Simulation summary

Within HSE06 hybrid DFT, F on O's site next to a vacancy of O in wurtzite BeO (space group P63mc) (in its lowest form at each charge) (remark: not checked against measurements) is found to have a relaxation volume in charge state +1 with the Fermi level at the valence band maximum of 0.2 Å^3, a relaxation volume for q = +1, E<sub>F</sub> at the CBM of 8.2 Å^3, a strain derivative of the defect formation energy, dE_f/dε, for biaxial tension in the (001) plane, q = +1, E<sub>F</sub> at the VBM of 66 meV/%, a lowest slope of formation energy vs. tensile strain among defect orientations, uniaxial stress along [100], charge +1, Fermi level at the valence band maximum of 18 meV/% and an upper limit over orientations of the formation energy vs. tensile strain slope, uniaxial stress along [100], charge +1, Fermi energy at the valence band edge of 28 meV/%.
A pair made of an interstitial copper atom and aluminum-site lanthanum in α-Al<sub>2</sub>O<sub>3</sub> (in its lowest form at each charge) was studied in HSE06 hybrid DFT (remark: not checked against measurements), where its relaxation volume in charge state +1 with the Fermi level at the valence band maximum equals 28.4 Å^3, its relaxation volume for q = +1, E<sub>F</sub> at the CBM equals 36.6 Å^3, its strain derivative of the defect formation energy, dE_f/dε, for biaxial tension in the (001) plane, q = +1, E<sub>F</sub> at the VBM equals -706 meV/% and its linear coefficient of E<sub>f</sub>(ε) for uniaxial stress in the [100] direction, ε > 0 in tension, charge state +1, ε<sub>F</sub> at the VBM equals -248 meV/%.
A pair made of carbon-site phosphorus and carbon-site nitrogen in 4H-SiC (space group P6<sub>3</sub>mc, No. 186) (in its lowest form at each charge) was studied in DD-r2SCAN (remark: not checked against measurements), where its relaxation volume in charge state +1 with the Fermi level at the valence band maximum equals 9.5 Å^3, its relaxation volume for q = +1, E<sub>F</sub> at the CBM equals 10.0 Å^3, its strain derivative of the defect formation energy, dE_f/dε, for biaxial tension in the (001) plane, q = +1, E<sub>F</sub> at the VBM equals -280 meV/%, its lowest slope of formation energy vs. tensile strain among defect orientations, uniaxial stress along [100], charge +1, Fermi level at the valence band maximum equals -122 meV/% and its upper limit over orientations of the formation energy vs. tensile strain slope, uniaxial stress along [100], charge +1, Fermi energy at the valence band edge equals -93 meV/%.
An interstitial carbon atom in Os (space group P6<sub>3</sub>/mmc, No. 194) (most stable site, C next to 6 Os) was studied in r2SCAN meta-GGA (remark: rough, from a coarse k-mesh), where its relaxation volume equals 8.1 Å^3.
Within DD-r2SCAN, a pair made of an oxygen interstitial and lanthanum-site zirconium in hexagonal La<sub>2</sub>O<sub>3</sub> (in its lowest form at each charge) (remark: not checked against measurements) is found to have a relaxation volume in charge state +1 with the Fermi level at the valence band maximum of 3.1 Å^3, a relaxation volume for q = +1, E<sub>F</sub> at the CBM of 3.6 Å^3, a strain derivative of the defect formation energy, dE_f/dε, for biaxial tension in the (001) plane, q = +1, E<sub>F</sub> at the VBM of 68 meV/%, a lowest slope of formation energy vs. tensile strain among defect orientations, uniaxial stress along [100], charge +1, Fermi level at the valence band maximum of -31 meV/% and an upper limit over orientations of the formation energy vs. tensile strain slope, uniaxial stress along [100], charge +1, Fermi energy at the valence band edge of 70 meV/%.
A pair made of an interstitial nitrogen atom and hafnium-site tin in m-HfO<sub>2</sub> (in its lowest form at each charge) was studied in HSE06 hybrid DFT (remark: not checked against measurements), where its relaxation volume in charge state -3 with the Fermi level at the valence band maximum equals 6.1 Å^3, its relaxation volume for q = -3, E<sub>F</sub> at the CBM equals 5.9 Å^3, its strain derivative of the defect formation energy, dE_f/dε, for biaxial tension in the (001) plane, q = -3, E<sub>F</sub> at the VBM equals -40 meV/% and its linear coefficient of E<sub>f</sub>(ε) for uniaxial stress in the [100] direction, ε > 0 in tension, charge state -3, ε<sub>F</sub> at the VBM equals -81 meV/%.
A pair made of a gallium interstitial and gallium-site calcium in GaN (in its lowest form at each charge) was studied in r2SCAN meta-GGA (remark: not checked against measurements), where its relaxation volume in charge state +2 with the Fermi level at the valence band maximum equals 21.9 Å^3, its relaxation volume for q = +2, E<sub>F</sub> at the CBM equals 33.3 Å^3, its strain derivative of the defect formation energy, dE_f/dε, for biaxial tension in the (001) plane, q = +2, E<sub>F</sub> at the VBM equals -426 meV/%, its lowest slope of formation energy vs. tensile strain among defect orientations, uniaxial stress along [100], charge +2, Fermi level at the valence band maximum equals -146 meV/% and its upper limit over orientations of the formation energy vs. tensile strain slope, uniaxial stress along [100], charge +2, Fermi energy at the valence band edge equals -140 meV/%.
Within r2SCAN meta-GGA, Ca on La's site next to F on O's site in rhombohedral LaAlO3 (space group R-3c) (in its lowest form at each charge) (remark: rough, as the host's stress is far from linear; depends on the cell's size; not checked against measurements) is found to have a relaxation volume in charge state 0 of -1.9 Å^3, a formation energy sensitivity to equibiaxial tensile strain in the (001) plane for the defect with charge 0, ∂E<sub>form</sub>/∂ε of 180 meV/%, a strain derivative of the defect formation energy for uniaxial stress along [100] (tensile strain positive), charge state 0, minimum over defect orientations of 38 meV/% and a highest slope of formation energy vs. tensile strain among defect orientations, uniaxial stress along [100], charge 0 of 45 meV/%.
Within DD-r2SCAN, a pair made of the vacancy and a sulfur substitutional in Ge (in its lowest form at each charge) is found to have a relaxation volume in charge state +1 with the Fermi level at the valence band maximum of -14.1 Å^3, a relaxation volume for q = +1, E<sub>F</sub> at the CBM of -6.4 Å^3, a minimum dE_f/dε over defect orientations for biaxial tensile strain in the (001) plane, q = +1, E<sub>F</sub> at the VBM of 56 meV/%, a max. slope of formation energy vs. (001) biaxial tensile strain across orientational variants of the defect, q = +1, E<sub>F</sub> = VBM of 141 meV/%, a lowest slope of formation energy vs. tensile strain among defect orientations, uniaxial stress along [110], charge +1, Fermi level at the valence band maximum of -21 meV/% and an upper limit over orientations of the formation energy vs. tensile strain slope, uniaxial stress along [110], charge +1, Fermi energy at the valence band edge of 160 meV/%.
Gallium-site tantalum in GaP (in its lowest form at each charge) was studied in r2SCAN meta-GGA (remark: not checked against measurements), where its relaxation volume in charge state 0 equals 7.1 Å^3, its formation energy sensitivity to equibiaxial tensile strain in the (001) plane for the defect with charge 0, ∂E<sub>form</sub>/∂ε equals -45 meV/% and its ∂E<sub>form</sub>/∂ε for [110] uniaxial loading with free lateral relaxation, tensile strain positive, charge 0 equals -22 meV/%.
Within HSE06 hybrid DFT, La on Zr's site next to Si on Zr's site in monoclinic ZrO2 (space group P21/c) (in its lowest form at each charge) (remark: not checked against measurements) is found to have a relaxation volume in charge state -1 with the Fermi level at the valence band maximum of 11.6 Å^3, a relaxation volume for q = -1, E<sub>F</sub> at the CBM of 12.1 Å^3, a strain derivative of the defect formation energy, dE_f/dε, for biaxial tension in the (001) plane, q = -1, E<sub>F</sub> at the VBM of -165 meV/% and a linear coefficient of E<sub>f</sub>(ε) for uniaxial stress in the [100] direction, ε > 0 in tension, charge state -1, ε<sub>F</sub> at the VBM of -157 meV/%.
Within r2SCAN meta-GGA, C on O's site next to Zn on Ga's site in β-Ga2O3 (space group C2/m) (in its lowest form at each charge) (remark: not checked against measurements) is found to have a relaxation volume in charge state 0 of 7.5 Å^3.